Calculated properties

Calculations on F at the coincidence interface of Ru(0001) with β-Si3N4(0001) (most stable interstitial site, one solute atom per 1.58 nm², matched at 25:3 surface cells, rotated by 30°, Si3N4 strained by 2.6% and 2.6%) with r2SCAN (remark: not checked against measurements; an idealized interface, with no sites tried inside the Si3N4) yield a segregation energy from a substitutional site in bulk Ru (negative if bound) of -4.14 eV.
Calculations on the reaction Al(CH3)3Cl* + NiCl* → Al(CH3)2Cl* + Ni(CH3)Cl* on the Al-terminated NiAl(100) surface with harmonic transition-state theory on optB88-vdW//rev-vdW-DF2 (remark: the same calculation in rev-vdW-DF2 missed its lab check on barriers; a bond is so stretched that an adsorbate may be little more than its pieces; the saddle has no imaginary mode on a rigid slab; close to its periodic image, so may depend on the cell's size) yield a log10 of the forward rate constant in s⁻¹ (200 °C, per site at unit coverages) of 6.3, a log10 of the forward rate constant in s⁻¹ (300 °C, per site at unit coverages) of 7.5 and a log10 of the forward rate constant in s⁻¹ (400 °C, per site at unit coverages) of 8.3.
Calculations on the etch step (*GeH)(*Si)2Si(OH) + H2O(g) + H2O(g) → (*Si)2Si(OH)2 + *GeH2 + H2O(g) (H2O breaking the Si-Ge dimer bond, with a second H2O as the proton's relay) on Si0.5Ge0.5(100)-2×1 with one H saturating the dangling bond of each dimer atom (silicon atom with starting bonds of 1.66 Å to oxygen, 2.35 and 2.36 Å to silicon and 2.47 Å to germanium, losing the 2.47 Å bond, 1.22 nm² simulation cell) with r²SCAN+rVV10 (remark: one random arrangement of the alloy; the saddle may be that of another motion) yield a change in the cell's outward dipole (at the transition state, from the surface before the step) of 0.28 e Å, a Hirshfeld charge of the reacting Ge atom (at the transition state) of -0.09 e and a Hirshfeld charge of the reacting Si atom (at the transition state) of 0.28 e.
Calculations on gaseous Rh(CO)(PF3) (name: carbonyl(trifluorophosphine)rhodium) with G0W0@ωB97X-D3(BJ)//ωB97X-D3(BJ) (remark: not checked against measurements) yield a binding energy of occupied level 7 (counted from the highest, with levels of like energy grouped) of 13.3 eV, a binding energy of occupied level 8 (counted from the highest, with levels of like energy grouped) of 13.8 eV, a binding energy of occupied level 9 (counted from the highest, with levels of like energy grouped) of 15.5 eV, a binding energy of occupied level 10 (counted from the highest, with levels of like energy grouped) of 15.7 eV, a binding energy of occupied level 11 (counted from the highest, with levels of like energy grouped) of 15.9 eV and a binding energy of occupied level 12 (counted from the highest, with levels of like energy grouped) of 16.0 eV.
With rev-vdW-DF2//r²SCAN+rVV10, we obtain for the etch step Br2(g) → Br (on 1 O) + Br (on 1 Sn) (Br2 breaking its Br-Br bond) on SnO2(110) (rutile, P4_2/mnm, clean surface) (1.29 nm² surface cell) (remark: not checked against measurements; may be too low, as electrons may enter the slab's coarsely sampled conduction band; sensitive to the slab's thickness) an activation barrier (from the adsorbed state) of 0.37 eV, a transition-state energy (relative to the separated reactants) of -0.65 eV and a reverse barrier of 0.31 eV.
With harmonic transition-state theory on RPBE//rev-vdW-DF2, we obtain for the elementary step Rh(CH2CHCH2)3* → Rh(CH2CHCH2)2* + CH2CHCH2* on Rh(211) at an O precoverage of 7.9 nm⁻² (surface cell area 1.78 nm²) (remark: may be too fast, as any rise to the separated fragments isn't counted; the reactant is unbound in this method, so this means little) a log10 of the forward rate constant in s⁻¹ (200 °C) of 10.9, a log10 of the forward rate constant in s⁻¹ (300 °C) of 11.4 and a log10 of the forward rate constant in s⁻¹ (400 °C) of 11.8.
Calculations on one impact of a neutral 25 eV Br atom on rearranged form of amorphous Si3N4 with F and NH (incident along the normal, on a line that passes 1.77 Å from H 0.7 Å above the top and 1.30 Å from N at the top, slab at 0 K) with PBEsol on r²SCAN geometries (remark: not checked against measurements; a longer run might end differently; one trajectory, not a mean; a learned potential made the glass) yield a lasting energy change (of the relaxed slab holding the Br and whatever left it, at rest, over the untouched slab and the free projectile) of -0.79 eV.
With r2SCAN, we obtain for an O atom (bonded to 2 Ga and 1 Zn; to 3 Ga and 1 Zn without the defect; 3.59 Å from the defect) at an O vacancy (charge +2; the missing O was bonded to 2 Ga and 1 Zn; nearest metals Zn at 1.7 Å, Ga at 2.2 Å, Ga at 2.6 Å, Ga at 3.1 Å and Zn at 3.1 Å) in amorphous Ga-Zn oxide (Ga:Zn = 2:1) (remark: not checked against measurements; a learned potential made the glass; includes a lasting rearrangement of the glass; without the cell's charged background, about 0.2 eV higher per unit of positive charge; with the core hole its sign may differ) an initial-state O 1s binding-energy shift (relative to its element's mean in the defect-free film) of -0.38 eV and an initial-state O 1s binding-energy shift (relative to the same atom without the defect) of -0.80 eV.
Calculations on nitrogen replacing oxygen neighboring fluorine replacing oxygen in bixbyite yttrium oxide (charge +1, spin 1/2, about C1 symmetry, nucleus: O with 4 Y at 2.25 to 2.36 Å, 2.99 Å from the atom with the most spin) with HSE06 yield a principal ¹⁷O hyperfine value (smallest in size) of -0.21 MHz, a principal ¹⁷O hyperfine value (middle in size) of -0.27 MHz, a principal ¹⁷O hyperfine value (largest in size) of -7.74 MHz and a core-polarization part of the isotropic ¹⁷O hyperfine coupling of 1.84 MHz.
With DD-PBE0 on HSE06 geometries, we obtain for scandium replacing zirconium neighboring chlorine replacing oxygen in monoclinic zirconia (charge +1, spin 1/2, on the O site with 3 Zr at a mean 2.09 Å, about C1 symmetry, nucleus: Zr with 7 O at 2.06 to 2.26 Å, 2.26 Å from the atom with the most spin) (remark: this charge is never the stable one; the isotropic part is numerically unsure by about 3 MHz; the isotropic part lacks core polarization) an isotropic ⁹¹Zr hyperfine coupling a of 6.79 MHz.
Calculations on the band of the symmetric C-H stretch of CH3 bonded to O (3 modes per cell) at the reacting site after the step Si-H* + Hf(OMe)4 → Si-Hf(OMe)3* + MeOH on H/Si(100)-(2×1) at 1 ML coverage (one H on each dimerized Si) (cell area 1.2 nm²) with PBEsol (remark: the product may have lower forms) yield a mean length of the stretching bonds of 1.106 Å.
Calculations on the reaction H2 → H* + H* (dissociative adsorption) on β-Ga2O3(010), bare (1.37 nm² surface cell) with r²SCAN+rVV10 (remark: this method missed its lab check on barriers) yield an activation barrier (from the adsorbed state) of 0.05 eV and a transition-state energy (relative to the separated reactants) of -0.21 eV.
Calculations on CHOH adsorbate on Ru(0001) predosed with 1.3 hfac per square nanometre (1.59 nm² cell, hfac: hexafluoroacetylacetonate) with r²SCAN+rVV10//rev-vdW-DF2 (remark: the same calculation in rev-vdW-DF2 missed its lab check on clean surfaces) yield a formation energy (against CH4(g), H2O(g) and H2(g)) of 1.05 eV.
With ωB97X-D3(BJ), we obtain for the transition state of the gas-phase ligand metathesis of WOCl4 with In(CH3)3 yielding WO(CH3)Cl3 and In(CH3)2Cl (2-step reaction in the singlet state, step 2) a W-Cl distance (bond that the reaction breaks) of 2.91 Å, a W-Cl Mayer bond order (bond that the reaction breaks) of 0.31, a In-C distance (bond that the reaction breaks) of 2.83 Å, a In-C Mayer bond order (bond that the reaction breaks) of 0.15, a W-C distance (bond that the reaction forms) of 2.22 Å and a W-C Mayer bond order (bond that the reaction forms) of 0.91.
Calculations on the surface reaction AlH(CH3)2(ads) → AlH(CH3)(ads) + CH3(ads) on Al/Sc-terminated Al3Sc(111) with preadsorbed Sc at a coverage of 10.3 nm⁻² (surface cell area 1.16 nm²) with harmonic transition-state theory on optB88-vdW//rev-vdW-DF2 (remark: the same calculation in rev-vdW-DF2 missed its lab check on clean surfaces' barriers; the program warned about an electronic state; further bonds break past the saddle) yield a log10 of the reaction probability per collision from the gas (300 °C) of 0.0.
Calculations on the reaction Zr(cyclo[C(CH3)CHCCHCH])(MeCp)* → Zr(MeCp)* + cyclo[C(CH3)CHCCHCH]* on Al-terminated D023-ZrAl3(110) with optB88-vdW//rev-vdW-DF2 (remark: the same calculation in rev-vdW-DF2 missed its lab check; an adsorbate's ring lies on the surface, and has nearly left its metal; the saddle has no imaginary mode on a rigid slab; the barrier may be too low, as DFT didn't follow the whole path; DFT didn't follow the whole path) yield an activation barrier from the adsorbed reactant of 1.09 eV.